* ScAl [No. 221], Cl at a vacancy trap on the Al sublattice, Cl next to 1 Al and 4 Sc, including the vacancy's formation, Cl taken from Cl2 gas, removed Al referred to the pure element: PBEsol on rescaled r2SCAN geometries (remark: not checked against measurements) dissolution energy neglecting zero-point vibrations 0.18 eV, ZPE-corrected solution energy (ZPE from r2SCAN) 0.21 eV
* a-In–Ga–Zn–O with cation ratio In:Ga:Zn = 2:1:1, Zn atom (bonded to 4 O; 3.11 Å from the defect) at an O vacancy holding one H (charge -1; as H on metal; the missing O was bonded to 1 In and 2 Ga; nearest metals Ga at 1.9 Å, In at 2.0 Å, Ga at 2.7 Å, Zn at 3.1 Å and Zn at 3.3 Å): r²SCAN (remark: not checked against measurements; a learned potential made the glass; it may ionize in a larger cell; metals trap two of the electrons, and in HSE06 such forms are almost never as stable as charge +1; without the cell's charged background, about 0.2 eV higher per unit of positive charge; with the core hole its sign may differ) initial-state Zn 1s core-level binding energy shift relative to the Zn average in the defect-free film -0.10 eV, initial-state chemical shift of the Zn 1s XPS binding energy from the same atom's defect-free value 0.13 eV
* bare C54-phase TiSi2(001), reaction Hf(NMe2)4 → Hf(NMe2)3* + NMe2* (Hf(NMe2)4 = tetrakis(dimethylamido)hafnium) at a full inhibitor layer of bis(dimethylamino)dimethylsilane (bound by SiMe2(NMe2)2 → SiC4H12N* + C2H6N*; 1.3 per nm²), less one molecule per cell,, 1.57 nm² cell: optB88-vdW//r2SCAN+rVV10 (remark: not checked against measurements; the slab has a lower form) apparent barrier (transition state vs. separated reactants) -2.66 eV, E_TS − E_IS, with the adsorbed state as initial state (IS) 0.49 eV, inhibitor-induced shift in transition-state energy (inhibited minus uninhibited surface, each at its best site) 0.04 eV, ΔE, separated reactants → adsorbed products -3.00 eV
* bare NiAl(110), Si atom (bonded to 4 F, and to Ni of the surface) of intact adsorbed SiF4, coverage 1.08 per nm²: r2SCAN ΔSCF on r2SCAN+rVV10 geometries (remark: not checked against measurements; partly dissociated, with a bond stretched by over 18%) XPS chemical shift of Si 2p3/2 vs. Si bonded to 4 F in SiF4(g) (adsorbate-free surface work function added) -4.96 eV, initial-state component of the Si 2p3/2 XPS chemical shift with respect to Si coordinated by 4 F in gaseous SiF4, after addition of the adsorbate-free substrate's work function -0.99 eV, core-hole screening part of ΔE_B(Si 2p3/2) relative to Si coordinated by 4 F in SiF4(g), with the adsorbate-free work function Φ added -3.97 eV
* Ti_ad on free-standing ML β-As: r2SCAN+rVV10 equilibrium charge state at midgap 0.00 e
* Yb-doped layered hexagonal GaN (25% of cation sites, layers held flat), stress-free, one quasi-random Ga36Yb12N48 cell: LDA (remark: not checked against measurements) lattice constant a 3.438 Å, c 4.643 Å
* dangling bond on a silicon atom with two Si and one O nearest neighbors, in the vicinity of the interface of the Si(001)/SiO2/HfO2 stack, 0.6 Å into the Si from interface 1, the upper (001) face of Si against SiO2, total charge 0, reaction: Si-H → bare Si + H on a nearby anion: RPBE + transition-state theory with a kT/h prefactor (remark: one path at one site in one model; the products have a lower arrangement; the same calculation in HSE06 missed its lab check) log10 of the ZPE-corrected reverse rate constant in s⁻¹ at 125 °C 10.2, log10 of the ZPE-corrected reverse rate constant in s⁻¹ at 400 °C 11.6
* Mn at the (10-13)[1-210] symmetric tilt grain boundary in hcp Ru, substituting for Ru, 1.5 solute atoms per nm²: LDA + Landauer transport (remark: the same calculation in r2SCAN missed its lab check on pure metals' clean boundaries; the functionals differ widely on the added resistance; what a magnetic solute adds depends strongly on the functional; may not be converged) Δγ_GB (specific resistance change from the clean GB) 0.016 fΩ m², resistance-area product 0.335 fΩ m², average probability of electron reflection 37.1 %, Landauer conductance per unit area 1.107 ×10¹⁵ S/m²
* Ti segregant at the N-terminated Mo(110)/TiN(111) coincidence interface, one solute atom per 0.98 nm², matched at 14:13 surface cells, rotated by 0.8°, TiN strained by 0.2% and -2.7%: GGA-PBEsol (remark: the same calculation in r2SCAN missed its lab check; an idealized interface, with no sites tried inside the TiN; the fracture surfaces are metastable) free-surface minus interface segregation energy per solute atom (Rice-Wang, negative = embrittling), with the solute on the Mo fracture surface 0.94 eV
* tetragonal (P42/nmc) ZrO2, stress-free: GGA-PBEsol minimum pseudocubic lattice parameter 5.069 Å, intermediate pseudocubic lattice constant 5.069 Å, longest pseudocubic axis 5.178 Å
* amorphous In-Ga mixed oxide with a molar In-to-Ga ratio of 1:1, O atom (bonded to 2 In and 1 Ga; 2.65 Å from the defect) at interstitial H (charge -1; as H on metal; nearest metals Ga at 1.8 Å, In at 2.0 Å, In at 2.7 Å, In at 3.1 Å and In at 3.4 Å): LAK on r2SCAN geometries (remark: such values missed their lab check; a learned potential made the glass; usually not the lowest form at this charge; includes a lasting rearrangement of the glass) ¹⁷O quadrupole coupling constant (C_Q) -2.82 MHz
* ruthenium aluminide [No. 221], in compression along [110], other stresses relaxed: r²SCAN (remark: run without spin, though a magnetic state lies lower at the highest stress) elastic strain energy per atom under a compressive strain of 0.8% 0.8 meV atom⁻¹, elastic strain energy per atom under a compressive strain of 2% 5.2 meV atom⁻¹, elastic strain energy per atom under a compressive strain of 4% 21.6 meV atom⁻¹, elastic strain energy per atom under a compressive strain of 6% 49.9 meV atom⁻¹, elastic strain energy per atom under a compressive strain of 8% 90.3 meV atom⁻¹, elastic strain energy per atom under a compressive strain of 10% 142.5 meV atom⁻¹
* B–Br pair (neutral atoms, isolated), lowest electronic state found, head-on collision, by centre-of-mass energy: scalar-relativistic MP2 (remark: not checked against measurements) minimum interatomic separation R_min in a collision at 1000 eV 0.3589 Å, minimum interatomic separation R_min in a collision at 3000 eV 0.2143 Å
* removal of one neutral hydrogen atom from IrHF3⁺ in vacuum to leave IrF3⁺: ωB97M-V//ωB97X-D3(BJ) (remark: not checked against measurements; includes a large, rough spin-orbit shift; a ground state's spin is unsure) fragmentation energy at 0 K 3.04 eV
* gas-phase ion-pair formation e⁻ + Cl2 → Cl⁺ + Cl⁻ + e⁻, parent molecule: chlorine: CCSD(T)//ωB97X-D3(BJ) (remark: not checked against measurements) thermochemical reaction threshold ΔE(0 K) 11.74 eV
* diamond cubic silicon [No. 227], nearest-neighbor Vac_Si–In_Si pair, net spin 0 μB at charge +1 and 1 μB at charge 0: HSE06 + one-dimensional multiphonon theory (remark: it has rearranged away from the named sites; other routes probably dominate; such values missed their lab check badly, and real capture can be far faster) direct nonradiative multiphonon hole capture cross section at room temperature, initial charge state 0 2.4e-20 cm², direct nonradiative multiphonon hole capture cross section at T = 150 K, initial charge state 0 1.4e-21 cm², direct nonradiative multiphonon hole capture cross section at T = 450 K, initial charge state 0 2.1e-19 cm², hole capture coefficient C_p at room temperature by direct multiphonon capture, initial charge state 0 3.7e-13 cm³/s, thermal activation energy of σ_p near 300 K, hole capture by the defect in charge state 0 0.13 eV
* planar-constrained hexagonal h-GaN with 16.7% of the cations replaced by Ca and 16.7% by Ge, stress-free, one quasi-random Ga32Ca8Ge8N48 cell: r2SCAN+rVV10 Ga effective coordination number 3.8, mean Ga bond length 1.976 Å, Ca effective coordination number 4.7, mean Ca bond length 2.270 Å, Ge effective coordination number 4.0, mean Ge bond length 1.923 Å
* WCl6 adsorbate on the clean (111) surface of rhodium, coverage 1.01 per nm², reacted: split into WCl5 (on Rh) and Cl (on Rh), 1 W-Cl bond opened: vdW-DF2 (remark: the same calculation in r2SCAN+rVV10 missed its lab check; other products may be lower) adsorption energy with surface reaction, referenced to the gas-phase molecule (exothermic negative) -3.05 eV
* surface-fluorinated bixbyite In2O3(111) (F coverage: 3.4 atoms/nm²), reaction In* + 3 F* + 2 CH4(g) → In vacancy + InF(CH3)2(g) + 2 HF(g) at a top In atom (originally bonded to 3 O and 3 F), 1.78 nm² cell: HSE06-D3(BJ)//r2SCAN+rVV10 (remark: r2SCAN+rVV10 missed its lab check on which materials etch) overall reaction energy per atom removed 7.26 eV
* beta-gallia [No. 12], nearest-neighbor N_O–C_O pair, in its lowest form at each charge: HSE06 (remark: its two charges lie on unlike sites or axes; not checked against measurements) defect level E(+1/-1) − E_v, hydrostatic strain with ΔV/V₀ = -1.5% 2.697 eV, defect level E(+1/-1) − E_v, hydrostatic strain with ΔV/V₀ = +1.5% 2.703 eV, (+1/-1) charge transition level above the VBM at -2% biaxial strain in the (001) plane 2.912 eV, (+1/-1) charge transition level above the VBM at +2% biaxial strain in the (001) plane 2.420 eV, thermodynamic transition level ε(+1/-1) relative to the valence band maximum, uniaxial stress along [100] giving -1% strain 2.763 eV, thermodynamic transition level ε(+1/-1) relative to the valence band maximum, uniaxial stress along [100] giving +1% strain 2.633 eV
* polar orthorhombic (Pca21) Hf0.5Zr0.5O2 with La on 6.25% of the cation sites, Y on 6.25% of the cation sites and compensating vacancies on 3.12% of the O sites, stress-free, one quasi-random Hf14Zr14La2Y2O62 cell, uniform polarization reversal with oxygen crossing the cation planes, through Pbcm: r2SCAN+rVV10 cell volume per cation at the saddle point 34.09 Å3, theoretical band gap (at the transition state) 3.76 eV
* GaAl7N8 [Cm], interstitial Ni, an ordered alloy: DD-RSH-CAM (remark: a lower state may be missing; less sure for a partly filled d or f shell; a charge may not be stable; this method missed its lab check) acceptor ionization energy (0/−1) 5.62 eV, acceptor level (0/−1) below E_c 0.36 eV, double acceptor level (−1/−2) above E_v 5.69 eV, double acceptor level (−1/−2) below E_c 0.30 eV
* SiO2(101) (α-cristobalite, single SiOH: 4.9 nm⁻²), O atom (in C6H17HfN2O2; bonded to H, O and Hf; donating an H bond to O) of the adsorbed product of the step O-Hf(NEtMe)3* + H2O2 → O-Hf(NEtMe)2(OOH)* + HNEtMe (earlier: Hf(NEtMe)4 binds at O-H and loses NEtMe as HNEtMe), coverage 0.61 per nm²: HSE06 ΔSCF on r2SCAN+rVV10 geometries (remark: not checked against measurements; the product may have lower forms; less sure, as electrons probably drifted into a level that the hole pulls down) O 1s core-level shift with respect to O bound to H and another O in gaseous H2O2 -1.71 eV
* a-In–Ga–Zn–O with cation ratio In:Ga:Zn = 1:3:6, H atom (of a hydroxyl; nearest O at 0.974 and 2.01 Å; its O has Zn at 2.04 Å (which has 5 O), Zn at 2.05 Å (4 O), Ga at 2.11 Å (5 O)) at interstitial H (charge -1; as a hydroxyl; nearest metals Zn at 2.5 Å, Zn at 2.6 Å, Zn at 2.7 Å, Ga at 2.8 Å and Ga at 2.8 Å): HSE06 on r2SCAN geometries (remark: such values missed their lab check, which had only other elements; a learned potential made the glass; metals trap two of the electrons, and in HSE06 such forms are almost never as stable as charge +1) quadrupolar coupling C_Q(²H) 0.272 MHz, asymmetry parameter of the nuclear quadrupole interaction 0.02